{"formula": "bare RuAl(110)", "case": "surface Ru atom (bonded to 6 Al and 4 Ru, and to 2 C of the adsorbate; 0.2 Å above the adsorbate-free surface's top heavy atom; one of 2 alike) beside reacted Mo(CO)6 (split into C5MoO5 (on Al and Ru) and CO (on Al and Ru)), coverage 1.00 per nm²", "xc": "RPBE ΔSCF on r2SCAN+rVV10 geometries", "remark": "its lab check passed, but had no case like this; other products may be lower", "XPS chemical shift of Ru 3d5/2 from the substrate component [eV]": 0.43}